Task: estimate the PBE0-D3(BJ)//ωB97X-D3(BJ) result for the gas-phase DEA reaction ReI$_5$ + e⁻ → ReI$_4$ + I⁻ (remark: not checked against measurements).
Answer: thermodynamic threshold (T = 0 K) -1.42 eV

Q: What does ωB97M-V//ωB97X-D3(BJ) give for the gas-phase dissociative electron attachment e⁻ + SbMe2(SMe) → SbMe(SMe)⁻ + CH3 (remark: not checked against measurements)?
A: The thermodynamic threshold (T = 0 K) is 1.11 eV.

Task: estimate the B2GP-PLYP-D3(BJ)//ωB97X-D3(BJ) result for the gas-phase dissociative electron attachment e⁻ + MoPhCl5 → MoPhCl4⁻ + Cl (remark: not checked against measurements).
Answer: thermodynamic threshold (T = 0 K) -2.14 eV

Task: estimate the PBE0-D3(BJ)//ωB97X-D3(BJ) result for the gas-phase DEA reaction ZrHF + e⁻ → ZrF + H⁻ (remark: not checked against measurements; a ground state's spin is unsure).
Answer: thermodynamic threshold (T = 0 K) 2.55 eV

Q: What does ωB97M-V//ωB97X-D3(BJ) give for the gas-phase dissociative electron attachment e⁻ + GeMe2F2 → GeMeF2 + CH3⁻ (remark: not checked against measurements)?
A: The thermodynamic threshold (T = 0 K) is 3.43 eV.

Q: What does ωB97M-V//ωB97X-D3(BJ) give for the gas-phase dissociative electron attachment e⁻ + AlMe2(CF3) → AlMe2 + CF3⁻ (remark: not checked against measurements)?
A: The thermodynamic threshold (T = 0 K) is 1.87 eV.

Q: What does B2GP-PLYP-D3(BJ)//ωB97X-D3(BJ) give for gas-phase AsO$_2$⁺ production via e⁻ + AsO$_2$(OH) → AsO$_2$⁺ + OH + 2e⁻ (remark: not checked against measurements)?
A: The thermodynamic threshold (T = 0 K) is 13.87 eV.

Task: estimate the ωB97M-V//ωB97X-D3(BJ) result for the gas-phase DEA reaction GeH$_3$(SiH$_3$) + e⁻ → GeH$_2$(SiH$_3$) + H⁻ (remark: not checked against measurements).
Answer: thermodynamic threshold (T = 0 K) 2.68 eV

Q: What does PBE0-D3(BJ)//ωB97X-D3(BJ) give for the gas-phase ion-pair formation e⁻ + Ge(GeH3)Cl3 → Ge(GeH3)Cl2⁺ + Cl⁻ + e⁻ (remark: not checked against measurements)?
A: The thermodynamic threshold (T = 0 K) is 7.79 eV.

Q: What does ωB97M-V//ωB97X-D3(BJ) give for the gas-phase ion-pair formation e⁻ + AuCl(PF3) → AuCl⁻ + PF3⁺ + e⁻ (remark: not checked against measurements)?
A: The thermodynamic threshold (T = 0 K) is 11.57 eV.

Task: estimate the B2GP-PLYP-D3(BJ)//ωB97X-D3(BJ) result for the gas-phase dissociative electron attachment e⁻ + IrCp → Ir + Cp⁻ (remark: not checked against measurements; includes a large, rough spin-orbit shift).
Answer: thermodynamic threshold (T = 0 K) 1.25 eV

Q: What does ωB97M-V//ωB97X-D3(BJ) give for dissociative electron attachment to gas-phase CuCl producing Cu⁻ and Cl (remark: not checked against measurements)?
A: The thermodynamic threshold (T = 0 K) is 2.70 eV.

Task: estimate the B2GP-PLYP-D3(BJ)//ωB97X-D3(BJ) result for the GeF$_3$(OH$_2$)⁺ + F + 2e⁻ channel in electron ionization of gaseous GeF$_4$(OH$_2$) (remark: not checked against measurements).
Answer: thermodynamic threshold (T = 0 K) 12.87 eV

Q: What does PBE0-D3(BJ)//ωB97X-D3(BJ) give for the gas-phase dissociative electron attachment e⁻ + Ta(NtBu)(NEt2)3 → Ta(NtBu)(NEt2)2⁻ + NEt2 (remark: not checked against measurements)?
A: The thermodynamic threshold (T = 0 K) is 3.48 eV.

Q: What does CCSD(T)//ωB97X-D3(BJ) give for the reaction CH$_3$OO(g) + e⁻ → O$_2$⁻(g) + CH$_3$⁺(g) + e⁻ (parent molecule: methylperoxyl radical) (remark: not checked against measurements)?
A: The thermodynamic threshold (T = 0 K) is 10.70 eV.

Q: What does ωB97M-V//ωB97X-D3(BJ) give for electron ionization of gaseous RuI$_2$(CO)$_3$ with neutral loss of RuI$_2$(CO)$_2$ to leave CO⁺ and 2 free electrons (remark: not checked against measurements)?
A: The thermodynamic threshold (T = 0 K) is 15.46 eV.

Task: estimate the r²SCAN-D4//ωB97X-D3(BJ) result for the gas-phase ion-pair formation e⁻ + GeH3(NEtMe) → GeH2(NEtMe)⁺ + H⁻ + e⁻ (remark: not checked against measurements).
Answer: thermodynamic threshold (T = 0 K) 8.96 eV

Q: What does PBE0-D3(BJ)//ωB97X-D3(BJ) give for the gas-phase dissociative electron attachment e⁻ + NEtMe2 → CH3N(CH2)CH2CH3 + H⁻ (parent molecule: ethyldimethylamine) (remark: not checked against measurements)?
A: The thermodynamic threshold (T = 0 K) is 3.14 eV.

Task: estimate the ωB97M-V//ωB97X-D3(BJ) result for the gas-phase DEA reaction BH(NH$_2$)$_2$ + e⁻ → B(NH$_2$)$_2$⁻ + H (remark: not checked against measurements).
Answer: thermodynamic threshold (T = 0 K) 4.56 eV

Task: estimate the PBE0-D3(BJ)//ωB97X-D3(BJ) result for the gas-phase dissociative electron attachment e⁻ + PH2(OtBu) → PH(OtBu) + H⁻ (remark: not checked against measurements).
Answer: thermodynamic threshold (T = 0 K) 2.51 eV

Task: estimate the PBE0-D3(BJ)//ωB97X-D3(BJ) result for the gas-phase dissociative electron attachment e⁻ + SnCl3(OH) → SnCl3⁻ + OH (remark: not checked against measurements).
Answer: thermodynamic threshold (T = 0 K) -0.55 eV

Q: What does PBE0-D3(BJ)//ωB97X-D3(BJ) give for the gas-phase dissociative electron attachment e⁻ + GaCl(OH2) → Ga(OH2) + Cl⁻ (remark: not checked against measurements)?
A: The thermodynamic threshold (T = 0 K) is 1.30 eV.

Q: What does B2GP-PLYP-D3(BJ)//ωB97X-D3(BJ) give for the gas-phase dissociative electron attachment e⁻ + MoPhF5 → MoF5⁻ + Ph (remark: not checked against measurements)?
A: The thermodynamic threshold (T = 0 K) is -1.59 eV.

Q: What does B2GP-PLYP-D3(BJ)//ωB97X-D3(BJ) give for the gas-phase dissociative electron attachment e⁻ + TiCp2Cl2 → TiCpCl2⁻ + Cp (remark: not checked against measurements)?
A: The thermodynamic threshold (T = 0 K) is 1.53 eV.